First-principles data

formula	space group	case	functional	remark	closest Co···Co contact [Å]	minimum Co–Si nearest-neighbor distance [Å]	closest Si···Si contact [Å]
cobalt monosilicide	No. 198	randomly located cobalt vacancy defects (V_Co), Co-site fraction 12%, overall site fraction 6.2/100	PBEsol	-	2.64	2.22	2.51
cobalt disilicide	No. 225	randomly located silicon vacancy defects (V_Si), Si-site fraction 18%, overall site fraction 12.1/100	PBEsol	the lattice partly rebuilt itself on relaxing; a cell changed shape, which a film might not allow; not fully relaxed	2.39	2.10	2.35